Calculated properties

r2SCAN+rVV10 gives the band of the symmetric N-C stretch of CH3 bonded to N (one mode per cell) at the reacting site before the step NMe2* → MeN=CH2* + H* (earlier: NMe2 is adsorbed alone) on clean Mo(110) (1.1 nm² cell) (remark: such values missed their lab check in r2SCAN+rVV10) a harmonic wavenumber of 915 cm-1 and a harmonic wavenumber with D in place of H of 789 cm-1.
r2SCAN+rVV10 gives polar Pca21 ZrO₂ containing 12.5 Al atoms per 100 cation sites and 3.12 compensating vacancies per 100 O sites (dopants successively filling adjacent cation sheets normal to [001]) (stress-free, Zr28Al4O62 cell, uniform polarization reversal with oxygen crossing the cation planes, through Pbcm) (remark: the polar phase is strongly distorted) a mean travel of the anions relative to the cations of 0.821 Å and an effective charge of an anion over its travel of -1.97 e.
a mean-field microkinetic model on RPBE//rev-vdW-DF2 (worse than guessing on published processes) gives thermal ALD of NiSi on Ni/Si-terminated NiSi(010) (axes b < a < c) from Ni(CH2CHCH2)2, then SiH3N(CH3)2 (doses: 10 Pa for 2 s then 100 Pa for 10 s, with 5 s purges) (remark: this model missed its lab check; growth from the precursor alone may be false; the precursor already loosens a ligand as it lands; the model has no sink for the precursor's carbon, so any that stays limits growth; saturation is unsure, as dense layers rebuild the surface; self-limited growth, with solid C favoured; the precursor alone deposits more if its residues can form a compound; the cycles swing, perhaps falsely, and their mean is taken) a net Ni growth per cycle (200 °C) of 0.43 atoms/nm² and a net Si growth per cycle (200 °C) of 0.47 atoms/nm².
DFT-HSE06 gives the point defect Ir_Al in ordered Sc₀.₁₂₅Al₀.₈₇₅N (Cm) (an ordered alloy, on the 2a site with 4 N neighbours at a mean 1.91 Å) a distance from the Ir atom to its nearest neighbour, N (charge -1) of 2.08 Å, a displacement of the Ir atom from the lattice site (charge -1) of 0.40 Å, a distance from the Ir atom to its nearest neighbour, N (charge -2) of 2.06 Å, a displacement of the Ir atom from the lattice site (charge -2) of 0.45 Å, a distance from the Ir atom to its nearest neighbour, N (charge -3) of 2.03 Å and a displacement of the Ir atom from the lattice site (charge -3) of 0.58 Å.
PBE0-D3(BJ)//ωB97X-D3(BJ) gives the gas-phase silylation Pt(acac)2 + SiH₂Cl₂ → Pt(SiHCl₂)(acac) + Hacac (Hacac: acetylacetone (enol), acac: acetylacetonate) (remark: not checked against measurements) a transition-state enthalpy at 298 K (relative to the separated reactants, singlet path, step 2 of 2) of 25.9 kJ/mol.
rev-vdW-DF2 predicts that an ordered monolayer of the phosphonic acid C6H7O3P (R-PO(OH)2 → RPO3H* + ½ H2, R = phenyl) on clean Cu(110) (4.46 molecules per nm², 2 per cell) (remark: a proton has passed between the heads, so the equation gives their average form) has a mean number of bonds to the surface of 2.5 per molecule and a mean bond length from the molecule's O to the surface's Cu of 2.06 Å.
r2SCAN ΔSCF on r2SCAN+rVV10 geometries gives a Si atom (bonded to H and 3 C) of intact adsorbed SiHMe3 on bare Si₀.₅Ge₀.₅(100) slab with surface dimers buckled in a p(2 × 2) pattern (coverage 0.82 per nm²) (remark: its lab check passed, but had no case like this; one random arrangement of the alloy; less sure, as electrons probably drifted into a level that the hole pulls down) a core-level Si 2p3/2 binding energy (from the vacuum level of the adsorbate-free surface, calibrated to one measured line) of 105.83 eV, a core-level Si 2p3/2 binding-energy shift (relative to the substrate's own line) of 1.62 eV and a final-state (screening) part of the Si 2p3/2 shift (relative to the substrate's own line) of 1.11 eV.
r2SCAN molecular dynamics gives a recoil event initiated on the nitrogen sublattice of boron nitride (F-43m) (bonded to 4 B, 184-atom cell at 0 K, kicked along [0.17 -1 0.01], 48° from pointing at a bonded neighbour, on a line that passes 0.6 Å from the N atom 3.6 Å ahead) a greatest kinetic energy of any other atom (after a recoil of 11.9 eV) of 1.0 eV, a greatest kinetic energy of any other atom (after a recoil of 17.2 eV) of 1.1 eV, a greatest kinetic energy of any other atom (after a recoil of 20.6 eV) of 2.4 eV, a greatest kinetic energy of any other atom (after a recoil of 24.8 eV) of 2.0 eV, a greatest kinetic energy of any other atom (after a recoil of 27.1 eV) of 1.6 eV and a greatest kinetic energy of any other atom (after a recoil of 29.7 eV) of 1.1 eV.
rev-vdW-DF2 predicts that SiHI₂ adsorbed on Si-terminated IrSi(011) (axes b < a < c) carrying 8.3 preadsorbed I per nm² (1.57 nm² cell) (remark: the layer rearranges into a higher form than its reference, and a lower one may exist; an adsorbed state may be short-lived) has a net Bader charge on the adsorbate of -0.18 e, a work function change on adsorption of 0.09 eV and a highest harmonic wavenumber of the adsorbate of 2123 cm-1.
harmonic transition-state theory on optB88-vdW//rev-vdW-DF2 predicts that the reaction Ru(C6H6)(chd)* → Ru(cyclo[CCHCHCHCHCH])(chd)* + H* on Al-terminated RuAl(100) precovered with 4.3 C2H5 per nm² (1.61 nm² cell, chd: 1,3-cyclohexadiene) (remark: the same calculation in rev-vdW-DF2 missed its lab check on clean surfaces' barriers; the barrier may be too high, as the path starts above the reactants' lowest state; the barrier may be too low, as DFT didn't follow the whole path; may be too fast, as any rise to the separated fragments isn't counted) has a log10 of the forward rate constant in s⁻¹ (200 °C) of -4.4, a log10 of the forward rate constant in s⁻¹ (300 °C) of -1.6, a log10 of the forward rate constant in s⁻¹ (400 °C) of 0.4 and a log10 of the reaction probability per collision from the gas (300 °C, if the layer doesn't block it) of -13.1.
HISS gives interstitial H near the interface of Si3N4 on the polar faces of Al0.25Ga0.75N (2.0 Å into the amorphous Si3N4 from interface 2, the N face, (000-1), of Al0.25Ga0.75N against Si3N4, bonded to 1 N at charge +1, bonded to 1 N at charge -1, Fermi level at the VBM of Al0.25Ga0.75N, against H2 molecules) (remark: one site in one model; includes a wider rearrangement of the stack; the defect moves or rebonds away from this site; the H stays a proton, with its electrons on the stack's own atoms; not converged with the cell's size; not checked against measurements) a formation energy (charge -1) of 1.62 eV.
r2SCAN ΔSCF gives an O atom (neighbours Ga at 1.83 Å (which has 4 O), Ga at 1.97 Å (5 O), In at 2.07 Å (4 O); 2.43 Å from the defect) at an O vacancy holding one H (charge +1; as H on metal; the missing O was bonded to 1 In and 2 Ga; nearest metals Ga at 1.7 Å, In at 2.2 Å, Ga at 2.8 Å, Ga at 3.0 Å and Ga at 3.3 Å) in amorphous In-Ga-O with In:Ga = 1:5 (remark: not checked against measurements; a learned potential made the glass; includes a lasting rearrangement of the glass; without the cell's charged background, about 0.2 eV higher per unit of positive charge) a core-level O 1s binding-energy shift (relative to its element's mean in the defect-free film) of 0.44 eV.
harmonic transition-state theory on RPBE//rev-vdW-DF2 gives the reaction Si3H8* → SiH3SiH2SiH2* + H* on Si-terminated MnP-type RhSi(011) (axes b < a < c) precovered with 4.4 PF3 per nm² (1.58 nm² cell) (remark: it may split as it lands; the saddle has no imaginary mode on a rigid slab; the reactant is unbound in this method, so this means little) a log10 of the forward rate constant in s⁻¹ (200 °C) of 2.8, a log10 of the forward rate constant in s⁻¹ (300 °C) of 4.1 and a log10 of the forward rate constant in s⁻¹ (400 °C) of 5.1.
rev-vdW-DF2 predicts that an ordered monolayer of the amine C8H19N (R-NH2 → RNH2*, R = octyl) on unmodified GaN (10-10) surface (2.43 molecules per nm², 2 per cell) (remark: this kind of calculation missed its lab check; protons moved, so the layer isn't quite the equation's product) has a monolayer thickness (from the uncoated surface's top atom to the molecules', not counting H) of 5.9 Å.
PBE0-D3(BJ)/SMD//B3LYP-D4 gives the solution-phase Si-Si bond oxidation of Si(SiH₃)F₂-SiH₃ (Si cluster model, oxidizer: H₂O₂, solvent: water) (6 further explicit waters, etchant at 1 mol/L, multistep oxidation) (remark: this method missed its lab check) a Gibbs energy of the reactant complex relative to the separated reactants (25 °C) of 28.7 kJ/mol, a Gibbs energy of the intermediate relative to the separated reactants (adduct, 25 °C) of 29.1 kJ/mol, a Gibbs energy of the second transition state relative to the separated reactants (Si-O forms, Si-Si breaks, O-O breaks and 2 H transfers, 25 °C) of 49.7 kJ/mol and a Gibbs energy of the product complex relative to the separated reactants (25 °C) of -498.2 kJ/mol.
ωB97M-V/SMD//B3LYP-D4 with no outer waters and a literature proton hydration energy gives the aqueous equilibrium [Bi(C2H8NO)(OH)(H2O)5]³⁺ ⇌ [Bi(C2H7NO)(OH)(H2O)3]²⁺ + 2 H2O + H⁺ (ligand, in any protonation state: ethanolamine) (remark: this method missed its lab check; the method's mean absolute error on like measurements is 4.1 log units) a pKa at 25 °C of -5.2 and a standard Gibbs energy of reaction at 25 °C of -29.5 kJ/mol.
r2SCAN+rVV10//rev-vdW-DF2 predicts that the conversion of adsorbed CHCHCHCHC and adsorbed oxygen into adsorbed CCHCHCHC and adsorbed OH on Pt(111) (remark: the same calculation in rev-vdW-DF2 missed its lab check) has an activation barrier from the separately adsorbed reactants of 1.44 eV.
DFT-r2SCAN gives InSb (F-43m) with Cd on 1.56% of the In sites (2.3×10²⁰ cm⁻³) (periodic array of neutral dopants, at the undoped r2SCAN+rVV10 lattice, no spin-orbit coupling) (remark: not checked against measurements) a number of free holes per dopant of 1.
DFT-r2SCAN gives the Cl_O defect in a-Ga-Zn-O (Ga/Zn = 2/1) (at an O site originally bonded to Ga at 1.82 Å, Ga at 1.84 Å, Zn at 1.95 Å) (remark: a learned potential made the glass; not checked against measurements; one site in one model; one of its charges may have a lower form; includes a lasting rearrangement of the glass) a transition level below conduction band (+1/-1) of -0.72 eV.
ωB97M-V//ωB97X-D3(BJ) predicts that the gas-phase dissociation SiCpF2⁻ → SiCpF⁻ (rearranged) + F (remark: not checked against measurements) has a dissociation energy at 0 K of 6.52 eV.
PBEsol at r2SCAN's lattice gives B on Si's site next to C on Si's site in 4H-SiC (P63mc) (4H polytype, charge 0, C1 symmetry) (remark: further local modes may be missing) a bond length C-C (the shortest at the defect) of 1.572 Å and a mean distance from B to 3 C neighbours (for the defect's B) of 1.647 Å.
r2SCAN on HSE06 geometries predicts that the Al_Zr–N_O complex in ordered Hf₀.₅Zr₀.₅O₂ (Pc) (polar orthorhombic phase, Hf and Zr in alternate (001) planes, charge +3, spin 1/2, on the O site with 1 Hf and 2 Zr at a mean 2.11 Å, about C1 symmetry, nucleus: Hf with 7 O at 2.06 to 2.30 Å, 3.1 Å from the atom with the most spin) (remark: the isotropic part lacks core polarization) has an isotropic ¹⁷⁷Hf hyperfine coupling a of 21.1 MHz and an axial ¹⁷⁷Hf hyperfine coupling b (A∥ = a + 2b) of 2.89 MHz.
DFT-PBEsol predicts that the band of the antisymmetric N-C stretch of CH3 bonded to N (mixed with the rock of CH3 bonded to N; the higher in wavenumber of 2 such; 4 modes per cell) at the reacting site after the step Hf(NMe2)4 → Hf(NMe2)3* + NMe2* on bare Ge(100), with buckled dimers (p(2×2)) (1.3 nm² cell) (remark: not checked against measurements; another conformer than in r2SCAN+rVV10; the product may have lower forms) has an infrared intensity (per cell, field normal to the surface) of 8.2 km/mol.
DFT-PBEsol gives the band of the free S-H stretch of weakly hydrogen-bonded SH2 bonded to Zn (one mode per cell) at the reacting site after the step S-H* + HfCl4 → S-HfCl3* + HCl on H₂S-covered zinc-blende ZnS(110) (one molecule per topmost Zn, degree of dissociation into SH and H equal to 1/3) (1.2 nm² cell) (remark: not checked against measurements; the product may have lower forms) an infrared intensity (per cell, field normal to the surface) of 0.3 km/mol.